First-principles data

Formula, System, Method, Remark, r_min(W–Ti) measured from the solute [Å], r_min(W–Al) measured from the solute [Å], r_min(W–Cu) measured from the solute [Å], Hirshfeld spin moment of the W solute [Bohr magnetons], Tungsten solute atomic volume from Voronoi analysis [Å³]
W substituting for Al at the coincidence interface of Al-terminated θ-CuAl2(001) with Ti(0001), "lowest-energy site, 1 solute per 1.08 nm², 3:15 coincidence of surface cells, 15° rotation, Ti strained 0.1% and -3.6%", DFT-r2SCAN, "an idealized interface, with no sites tried inside the Ti; the partner has distorted; the host has moments that may be an artifact; the interface was relaxed in a higher electronic state", 2.51, 2.61, 2.76, 0.11, 15.3